{"formula": "a 6-atom Nb cluster on monolayer 1T-PtSe2", "case": "lowest form found, unreacted with the surface", "xc": "r²SCAN+rVV10", "remark": "this method missed its lab check; a much lower form may have been missed; a larger cell may hold a lower, longer shape; rests on an intact structure that is metastable against reacting with the surface; the flat form isn't level", "E_f/atom, referenced to the bulk metal [eV]": 2.04, "binding energy per atom relative to free atoms (positive = bound) [eV]": 4.72, "fragmentation energy into adsorbed clusters of 3 and 3 atoms [eV]": 2.34}
{"formula": "HfS2", "sg": "P-3m1", "case": "1T polytype, in shear on (0001) along [1-100], other stresses relaxed", "xc": "r²SCAN+rVV10", "remark": "the indices depend on the axes' setting, which may be turned 180° about c from the usual one", "strain normal to the shear plane at 1.4% shear strain [%]": 0.0, "strain normal to the shear plane at 3.5% shear strain [%]": 0.2, "strain normal to the shear plane at 5.2% shear strain [%]": 0.5, "strain normal to the shear plane at 6.1% shear strain [%]": 0.6, "strain normal to the shear plane at 7% shear strain [%]": 0.8, "strain normal to the shear plane at 8.7% shear strain [%]": 1.1}